At the r²SCAN+U level, VTaZrO₆ [#102] shows an electron density of states mass of 5.1 m_e, an effective density of conduction states at 300 K of 2.9e+20 per cm³, a distance to the next conduction band of its spin of 0.01 eV, a hole mass of 16 m_e, a hole density of states mass of 10 m_e and an effective density of valence states at 300 K of 8.3e+20 per cm³.
According to r2SCAN, ZnGaPS [R3m] has an electron density of states mass of 0.77 m_e, an effective density of conduction states at 300 K of 1.7e+19 per cm³, a distance to the next conduction band of 0.29 eV, a hole mass of 0.45 m_e, a hole density of states mass of 1.1 m_e and an effective density of valence states at 300 K of 2.9e+19 per cm³.
According to r²SCAN+rVV10, PuTlSe₂ [#194] has an electron density of states mass of 7.5 m_e, an effective density of conduction states at 300 K of 5.2e+20 per cm³, a distance to the next conduction band of its spin of 0.00 eV, a hole mass of 0.65 m_e, a hole density of states mass of 1.1 m_e and an effective density of valence states at 300 K of 2.9e+19 per cm³.
According to r²SCAN+rVV10, C₅H₈FNO₂ [#19] has an electron density of states mass of 1.8 m_e, an effective density of conduction states at 300 K of 6.1e+19 per cm³, a distance to the next conduction band of 0.14 eV, a hole mass of 17 m_e, a hole density of states mass of 15 m_e and an effective density of valence states at 300 K of 1.4e+21 per cm³.
At the r²SCAN+rVV10 level, Ba2ScCl7 [P21] shows an electron density of states mass of 4.8 m_e, an effective density of conduction states at 300 K of 2.6e+20 per cm³, a distance to the next conduction band of 0.00 eV, a hole mass of 6.8 m_e, a hole density of states mass of 4.5 m_e and an effective density of valence states at 300 K of 2.4e+20 per cm³.
At the r²SCAN+rVV10 level, C₈H₂O₃Cl₂ [#15] shows an electron density of states mass of 8.0 m_e, an effective density of conduction states at 300 K of 5.7e+20 per cm³, a distance to the next conduction band of 0.06 eV, a hole mass of 5.4 m_e, a hole density of states mass of 9.0 m_e and an effective density of valence states at 300 K of 6.7e+20 per cm³.
According to r2SCAN, Rb₃AsO₃ [#198] has an electron density of states mass of 5.8 m_e, an effective density of conduction states at 300 K of 3.5e+20 per cm³, a distance to the next conduction band of 0.00 eV, a hole mass of 8.6 m_e, a hole density of states mass of 15 m_e and an effective density of valence states at 300 K of 1.4e+21 per cm³.
At the r2SCAN level, U₂CuLiO₂Se₂ [#115] shows an electron density of states mass of 1.0 m_e, an effective density of conduction states at 300 K of 2.6e+19 per cm³, a distance to the next conduction band of its spin of 0.08 eV, a hole mass of 8.4 m_e, a hole density of states mass of 9.0 m_e and an effective density of valence states at 300 K of 6.8e+20 per cm³.